[B3LYP-D4/C-PCM] 2nd TS for Si-Ge cleavage with HF2⁻(aq) as the etching species and the SiH(OH)2-GeH3 cluster standing in for SiGe, 3 further explicit waters, etchant at 1 mol/L, associative path; at this point: Si-Ge breaks: internuclear distance of the scissile Si–Ge bond to the leaving group = 3.047 Å, imaginary frequency magnitude = 108 cm^-1
[B3LYP-D4/C-PCM] intermediate 2 of the SiHF2-GeH3 + OH⁻ reaction in water (Si–Ge scission, cluster model of SiGe), 3 further explicit waters, etchant at 1 mol/L, associative path; at this point: with the bond broken and a new group on the center: internuclear distance of the scissile Si–Ge bond to the leaving group = 4.950 Å, length of the new Si-O bond = 1.593 Å, angle between the newly bound group and the leaving group at the reaction center = 56 deg
[B3LYP-D4/C-PCM] fourth transition state in the aqueous cleavage of the Si-Ge bond of SiH2(GeH3)-GeH3 (a cluster model of SiGe) by HF2⁻ with NH4⁺, 3 further explicit waters, etchant at 1 mol/L, its parts already together, associative path; at this point: H transfer: internuclear distance of the scissile Si–Ge bond to the leaving group = 5.751 Å, imaginary frequency magnitude = 498 cm^-1
[B3LYP-D4/C-PCM] the intermediate in the aqueous oxidation of the Si-Ge bond of Si(GeH3)(OH)2-GeH3 (a cluster model of SiGe) by H2O2 with NH3, 3 further explicit waters, etchant at 1 mol/L, its parts already together, multistep oxidation; at this point: adduct: internuclear distance of the scissile Si–Ge bond to the leaving group = 2.432 Å
[B3LYP-D4/C-PCM] TS1 for Si-Ge hydrolysis of SiF3-GeH3 (SiGe cluster model) in water, 3 further explicit waters, in pure water, associative path; at this point: Si-O forms and H transfer: internuclear distance of the scissile Si–Ge bond to the leaving group = 2.387 Å, imaginary frequency magnitude = 174 cm^-1, internuclear distance of the nascent Si–O bond = 2.294 Å, angle between the forming bond and the leaving-group bond = 177 deg
[B3LYP-D4/C-PCM] third intermediate in the aqueous cleavage of the Si-Ge bond of SiF3-GeH3 (a cluster model of SiGe) by OH⁻, 3 further explicit waters, etchant at 1 mol/L, associative path; at this point: with the bond broken and a new group on the center: internuclear distance of the scissile Si–Ge bond to the leaving group = 4.326 Å, length of the new Si-O bond = 1.576 Å, angle between the newly bound group and the leaving group at the reaction center = 101 deg
[B3LYP-D4/C-PCM] second transition state in the aqueous cleavage of the Si-Ge bond of Si(OSiH3)2(GeH3)-GeH3 (a cluster model of SiGe under its native oxide) by HF2⁻, 3 further explicit waters, etchant at 1 mol/L, associative path; at this point: Si-Ge breaks: internuclear distance of the scissile Si–Ge bond to the leaving group = 2.925 Å, imaginary frequency magnitude = 37 cm^-1
[B3LYP-D4/C-PCM] TS2 of the aqueous SiH(GeH3)(OH)-GeH3 + H2O reaction (Si–Ge cleavage, cluster model of SiGe), 3 further explicit waters, in pure water, direct path with no adduct; at this point: H transfer: internuclear distance of the scissile Si–Ge bond to the leaving group = 4.111 Å, imaginary frequency magnitude = 830 cm^-1
[B3LYP-D4/C-PCM] the second transition state in the aqueous oxidation of the Si-Ge bond of Si(GeH3)2(OH)-GeH3 (a cluster model of SiGe) by H2O2, 3 further explicit waters, etchant at 1 mol/L, multistep oxidation; at this point: H transfer: internuclear distance of the scissile Si–Ge bond to the leaving group = 2.423 Å, imaginary frequency magnitude = 495 cm^-1
[B3LYP-D4/C-PCM] third intermediate in the aqueous cleavage of the Si-Ge bond of SiH2F-GeH3 (a cluster model of SiGe) by F⁻, 3 further explicit waters, etchant at 1 mol/L, associative path; at this point: with the bond broken and a new group on the center: internuclear distance of the scissile Si–Ge bond to the leaving group = 4.482 Å, length of the new Si-O bond = 1.948 Å, angle between the newly bound group and the leaving group at the reaction center = 42 deg
[B3LYP-D4/C-PCM] second intermediate in the aqueous cleavage of the Si-Ge bond of SiH(GeH3)(OH)-GeH3 (a cluster model of SiGe) by F⁻, 3 further explicit waters, etchant at 1 mol/L, associative path; at this point: with the bond broken and a new group on the center: internuclear distance of the scissile Si–Ge bond to the leaving group = 4.191 Å, length of the new Si-F bond = 1.639 Å, angle between the newly bound group and the leaving group at the reaction center = 154 deg
[B3LYP-D4/C-PCM] the intermediate in the aqueous oxidation of the Si-Ge bond of SiH2(GeH3)-GeH3 (a cluster model of SiGe) by ClO⁻, 3 further explicit waters, etchant at 1 mol/L, multistep oxidation; at this point: adduct: internuclear distance of the scissile Si–Ge bond to the leaving group = 2.518 Å, length of the new Si-O bond = 1.932 Å, angle between the newly bound group and the leaving group at the reaction center = 176 deg
[B3LYP-D4/C-PCM] first intermediate in the aqueous cleavage of the Si-Ge bond of SiH(GeH3)F-GeH3 (a cluster model of SiGe) by water, 3 further explicit waters, in pure water, associative path; at this point: adduct: internuclear distance of the scissile Si–Ge bond to the leaving group = 2.403 Å, length of the new Si-O bond = 1.877 Å, angle between the newly bound group and the leaving group at the reaction center = 90 deg
[B3LYP-D4/C-PCM] third intermediate in the aqueous cleavage of the Si-Ge bond of Si(GeH3)F2-GeH3 (a cluster model of SiGe) by F⁻, 3 further explicit waters, etchant at 1 mol/L, associative path; at this point: with the bond broken and a new group on the center: internuclear distance of the scissile Si–Ge bond to the leaving group = 6.145 Å, length of the new Si-O bond = 1.732 Å, angle between the newly bound group and the leaving group at the reaction center = 3 deg
[B3LYP-D4/C-PCM] first transition state in the aqueous oxidation of the Si-Ge bond of SiH3-GeH3 (a cluster model of SiGe) by H2O2, 3 further explicit waters, etchant at 1 mol/L, multistep oxidation; at this point: Si-O forms and 2 H transfers: internuclear distance of the scissile Si–Ge bond to the leaving group = 2.406 Å, imaginary frequency magnitude = 209 cm^-1, internuclear distance of the nascent Si–O bond = 2.077 Å, angle between the forming bond and the leaving-group bond = 84 deg
[B3LYP-D4/C-PCM] second transition state in the aqueous oxidation of the Si-Ge bond of SiH3-GeH3 (a cluster model of SiGe) by H2O2, 3 further explicit waters, etchant at 1 mol/L, multistep oxidation; at this point: Ge-O forms, Si-Ge breaks, O-O breaks and H transfer: internuclear distance of the scissile Si–Ge bond to the leaving group = 2.505 Å, imaginary frequency magnitude = 540 cm^-1
[B3LYP-D4/C-PCM] the second transition state in the aqueous oxidation of the Si-Ge bond of SiH(SiH3)2-GeH3 (a cluster model of SiGe) by H2O2, 3 further explicit waters, etchant at 1 mol/L, multistep oxidation; at this point: Ge-O forms, Si-Ge breaks, O-O breaks and 2 H transfers: internuclear distance of the scissile Si–Ge bond to the leaving group = 2.579 Å, imaginary frequency magnitude = 305 cm^-1
[B3LYP-D4/C-PCM] the second transition state in the aqueous cleavage of the Si-Ge bond of Si(GeH3)(OH)2-GeH3 (a cluster model of SiGe) by HO2⁻ (keeping its O-O bond), 3 further explicit waters, etchant at 1 mol/L, associative path; at this point: Si-Ge breaks: internuclear distance of the scissile Si–Ge bond to the leaving group = 3.128 Å, imaginary frequency magnitude = 80 cm^-1
[B3LYP-D4/C-PCM] the intermediate in the aqueous oxidation of the Si-Ge bond of SiH2F-GeH3 (a cluster model of SiGe) by HO2⁻, 3 further explicit waters, etchant at 1 mol/L, multistep oxidation; at this point: adduct: internuclear distance of the scissile Si–Ge bond to the leaving group = 2.415 Å, length of the new Si-O bond = 1.843 Å, angle between the newly bound group and the leaving group at the reaction center = 86 deg
[B3LYP-D4/C-PCM] second intermediate in the aqueous cleavage of the Si-Ge bond of SiHF2-GeH3 (a cluster model of SiGe) by F⁻, 3 further explicit waters, etchant at 1 mol/L, associative path; at this point: adduct: internuclear distance of the scissile Si–Ge bond to the leaving group = 2.464 Å, length of the new Si-O bond = 2.066 Å, angle between the newly bound group and the leaving group at the reaction center = 88 deg
[B3LYP-D4/C-PCM] third transition state in the aqueous cleavage of the Si-Ge bond of SiH2(GeH3)-GeH3 (a cluster model of SiGe) by water (helped by ethylenediamine), 3 further explicit waters, etchant at 1 mol/L, associative path; at this point: H transfer: internuclear distance of the scissile Si–Ge bond to the leaving group = 4.192 Å, imaginary frequency magnitude = 1351 cm^-1
[B3LYP-D4/C-PCM] the second intermediate in the aqueous cleavage of the Si-Ge bond of Si(GeH3)(OH)2-GeH3 (a cluster model of SiGe) by HF2⁻ with NH4⁺, 3 further explicit waters, etchant at 1 mol/L, its parts already together, associative path; at this point: with the bond broken and a new group on the center: internuclear distance of the scissile Si–Ge bond to the leaving group = 4.118 Å, length of the new Si-F bond = 1.621 Å, angle between the newly bound group and the leaving group at the reaction center = 152 deg
[B3LYP-D4/C-PCM] intermediate 2 of the SiH2(GeH3)-GeH3 + NH2O⁻ reaction in water (Si–Ge scission, cluster model of SiGe), 3 further explicit waters, etchant at 1 mol/L, associative path; at this point: with the bond broken and a new group on the center: internuclear distance of the scissile Si–Ge bond to the leaving group = 3.338 Å, length of the new Si-O bond = 1.709 Å, angle between the newly bound group and the leaving group at the reaction center = 163 deg
[B3LYP-D4/C-PCM] intermediate in the aqueous cleavage of the Si-Ge bond of Si(SiH3)2(OH)-GeH3 (a cluster model of SiGe) by water, 3 further explicit waters, in pure water, direct path with no adduct; at this point: with the bond broken and a new group on the center: internuclear distance of the scissile Si–Ge bond to the leaving group = 4.180 Å